[r2SCAN+rVV10 shifted to the HSE06 gap] Sr2Si2Se5 [P21/c]: refractive index in the long-wavelength limit = 2.48, optical permittivity ε_opt = 6.13, real refractive index (589 nm) = 2.64, birefringence in the long-wavelength limit = 0.085, optical anisotropy Δn (589 nm) = 0.088, ν_d = 12
[r2SCAN+rVV10] monoclinic C12H20N2OSi [P21]: Bader partial charge averaged over N sites = -0.38 e, Bader partial charge averaged over H sites = 0.02 e, Bader partial charge averaged over Si sites = 3.04 e, Bader partial charge averaged over C sites = -0.11 e, Bader partial charge averaged over O sites = -1.43 e
[r2SCAN] tetragonal VGe2 [I4/mmm]: Bader partial charge averaged over V sites = 0.94 e, Bader partial charge averaged over Ge sites = -0.47 e
[r2SCAN+U] Na2Cu2Si4O11·2H2O [P-1]: shortest H–O bond length = 0.96 Å, shortest Si–O bond length = 1.59 Å, shortest Cu–O bond length = 1.93 Å, shortest Na–O bond length = 2.32 Å
[r2SCAN] monoclinic La2ScRhO6 [P21/c]: stiffness matrix element C46 = -2.1 GPa
[r2SCAN] orthorhombic YScSi2 [Amm2]: plasma frequency ω_p = 3.81 eV, root-mean-square Fermi velocity = 4.70 ×10⁵ m/s, ρλ = 16.5 ×10⁻¹⁶ Ω m², lowest plasma frequency ω_p = 2.22 eV, ω_p,max = 5.56 eV, resistivity scaling figure of merit ρλ for the best axis = 7.65 ×10⁻¹⁶ Ω m²
[r2SCAN+rVV10] triclinic C19H13ClN2O2 [P-1]: average volume per atom = 10.3 Å³/atom
[r2SCAN+rVV10 shifted to the HSE06 gap] NaAgZrTe3 [P21/m]: calculated absorption edge offset above E_g = 0.41 eV, direct optical absorption onset E_onset at 10 μm⁻¹ = 1.29 eV, α_direct at λ = 589 nm = 21 per μm, ideal PCE at 0.5 μm absorber thickness (direct transitions only) = 12.2 %
[r2SCAN+rVV10 shifted to the HSE06 gap] rhombohedral Ba3P2S8 [R-3m]: calculated absorption edge offset above E_g = 0.49 eV, direct optical absorption onset E_onset at 10 μm⁻¹ = 4.02 eV, α_direct at λ = 589 nm = 0.00 per μm, ideal PCE at 0.5 μm absorber thickness (direct transitions only) = 3.0 %
[r2SCAN] tetragonal Sc4Mg3Fe [P4/mmm]: maximum ρλ over the transport axes = 112 ×10⁻¹⁶ Ω m²
[r2SCAN+rVV10] monoclinic (NO)(SO3Cl) [P21/c]: 2p-projected electron count per O site in the occupied bands = 4.3, O 2p-band center vs. VBM (occupied states) = -3.40 eV
[r2SCAN] orthorhombic Ti5Pd6Sn [Immm]: shortest Ti–Pd bond length = 2.69 Å, shortest Pd–Sn bond length = 2.81 Å